| Formula | System | Method | Remark | Result |
|---|---|---|---|---|
| Ruddlesden-Popper Sr3Ti2O7 with 2 La and 2 Na substituting for Sr per 2 formula units | lowest arrangement found, stress-free, space group Cc, the ideal Ruddlesden-Popper cell's axes a ≤ b | PBEsol on r2SCAN+rVV10 geometries | not checked against measurements | mean Born effective charge Z*_aa of O -2.92 e; average Born effective charge of O along the b axis -2.92 e; average Born effective charge of O along the c axis -2.51 e |
| rutile TiO2 supercell (8 formula units) containing 1 interstitial H plus 1 Bi substituting for Ti | lowest-energy config. found, stress = 0, SG P1, ideal rutile axes, a ≤ b | PBEsol on r2SCAN+rVV10 geometries | not checked against measurements | mean Born effective charge Z*_aa of O -2.78 e; average Born effective charge of O along the b axis -2.84 e; average Born effective charge of O along the c axis -3.34 e; mean Born effective charge Z*_aa of H 0.86 e; average Born effective charge of H along the b axis 0.45 e; average Born effective charge of H along the c axis 0.35 e |
| anatase-phase TiO2 with 2 Gd substituted for Ti and 1 O atom removed in a cell of 16 formula units | most favorable arrangement found, P1 symmetry, no external stress, a ≤ b in the ideal anatase frame | PBEsol on r2SCAN+rVV10 geometries | not checked against measurements; the anatase cell is probably only metastable | mean Born effective charge Z*_aa of O -2.89 e; average Born effective charge of O along the b axis -3.06 e; average Born effective charge of O along the c axis -2.67 e |
| perovskite SrTiO3 supercell of 8 formula units with 1 Ti replaced by Zn and another 2 by Ta | most stable configuration found, fully relaxed, P1 symmetry, pseudocubic a ≤ b ≤ c | PBEsol on r2SCAN+rVV10 geometries | not checked against measurements; its symmetry isn't settled | mean Born effective charge Z*_aa of O -3.01 e; average Born effective charge of O along the b axis -3.01 e; average Born effective charge of O along the c axis -2.92 e |
| coherent rutile TiO2/SnO2 multilayer with periodic (001) stacking | 1 and 3 cation planes in turn, stress-free, space group Cmmm, the ideal rutile cell's axes a ≤ b | PBEsol on r2SCAN+rVV10 geometries | not checked against measurements | mean Born effective charge Z*_aa of O -2.33 e; average Born effective charge of O along the b axis -2.33 e; average Born effective charge of O along the c axis -2.61 e |
| rutile TiO2 supercell (16 formula units) containing 1 oxygen vacancy and 2 Al substituting for Ti | most stable configuration found, (110)-oriented film at 50% of the strain needed to lattice-match SnO2, Cm symmetry, axes of the ideal rutile cell (a ≤ b) | PBEsol on r2SCAN+rVV10 geometries | not checked against measurements; the rutile cell can't hold a distortion that may lower it; for one orientation of the dopants | mean Born effective charge Z*_aa of O -2.70 e; average Born effective charge of O along the b axis -2.70 e; average Born effective charge of O along the c axis -3.12 e |
| perovskite phase of KTaO3 | (001) film, +2% biaxial epitaxial strain, Amm2, a_pc ≤ b_pc | PBEsol on r2SCAN+rVV10 geometries | not checked against measurements | mean Born effective charge Z*_aa of O -2.94 e; average Born effective charge of O along the b axis -2.95 e; average Born effective charge of O along the c axis -3.22 e |
| perovskite BaTiO3 | (001) film clamped to the lattice of SrRuO3, space group P4mm, pseudocubic axes a ≤ b | PBEsol on r2SCAN+rVV10 geometries | not checked against measurements | mean Born effective charge Z*_aa of O -3.24 e; average Born effective charge of O along the b axis -3.24 e; average Born effective charge of O along the c axis -2.64 e |
| MgO in the rock-salt structure with Be occupying 1 of the 16 Mg sites in the cell | (111) film clamped to the lattice of NbN, space group Cm, pseudocubic axes a ≤ b ≤ c | PBEsol on r2SCAN+rVV10 geometries | not checked against measurements | mean Born effective charge Z*_aa of O -1.99 e; average Born effective charge of O along the b axis -1.99 e; average Born effective charge of O along the c axis -1.99 e |
| coherent, periodic (001) multilayer of perovskite-phase SrTiO3 and LaAlO3 | 2 cation planes alternating with 2, at zero stress, P4bm space group, pseudo-cubic axes ordered a ≤ b | PBEsol on r2SCAN+rVV10 geometries | not checked against measurements | mean Born effective charge Z*_aa of O -2.80 e; average Born effective charge of O along the b axis -2.80 e; average Born effective charge of O along the c axis -2.65 e |
| perovskite NaTaO3 | (001) film at -1% biaxial strain, space group Pnma, pseudocubic axes a ≤ b | PBEsol on r2SCAN+rVV10 geometries | not checked against measurements | mean Born effective charge Z*_aa of O -3.12 e; average Born effective charge of O along the b axis -3.12 e; average Born effective charge of O along the c axis -3.12 e |
| rutile TiO2 with 1 Hf for Ti in 8 formula units | (110) film clamped to the lattice of SnO2, space group Cm, the ideal rutile cell's axes a ≤ b | PBEsol on r2SCAN+rVV10 geometries | not checked against measurements; functionals give different space groups; for one orientation of the dopants | mean Born effective charge Z*_aa of O -2.84 e; average Born effective charge of O along the b axis -2.84 e; average Born effective charge of O along the c axis -3.20 e |
| perovskite phase of SrSnO3 | Pnma phase, (001) film biaxially strained by +2%, pseudocubic setting with a ≤ b | PBEsol on r2SCAN+rVV10 geometries | not checked against measurements | mean Born effective charge Z*_aa of O -2.30 e; average Born effective charge of O along the b axis -2.30 e; average Born effective charge of O along the c axis -2.23 e |
| perovskite-type SrTiO3 incorporating 2 H in the interstices and 1 vacancy on the Sr sublattice per 4 formula units | most stable configuration found, fully relaxed, monoclinic Cm, pseudocubic a ≤ b ≤ c | PBEsol on r2SCAN+rVV10 geometries | not checked against measurements | mean Born effective charge Z*_aa of O -3.01 e; average Born effective charge of O along the b axis -2.75 e; average Born effective charge of O along the c axis -2.54 e; mean Born effective charge Z*_aa of H 0.35 e; average Born effective charge of H along the b axis 0.38 e; average Born effective charge of H along the c axis 0.38 e |
| coherent rutile TiO2/GeO2 multilayer with periodic (110) stacking | 3 and 1 cation planes in turn, stress-free, space group Pmmm, the ideal rutile cell's axes a ≤ b | PBEsol on r2SCAN+rVV10 geometries | not checked against measurements | mean Born effective charge Z*_aa of O -2.82 e; average Born effective charge of O along the b axis -2.82 e; average Born effective charge of O along the c axis -3.43 e |
| perovskite phase of LaAlO3 | film orientation: (001), biaxial strain: -2%, SG: I4/mcm, axes: pseudocubic, a ≤ b | PBEsol on r2SCAN+rVV10 geometries | not checked against measurements | mean Born effective charge Z*_aa of O -2.42 e; average Born effective charge of O along the b axis -2.42 e; average Born effective charge of O along the c axis -2.51 e |